Within r2SCAN meta-GGA, MnNiSe₂ in P3̄m1 is found to have an E_f of -0.63 eV atom⁻¹. Bi₄Cd₃MgK₂ in P4̄m2 was studied in r2SCAN meta-GGA, where its atomic volume equals 32.5 Å³/atom.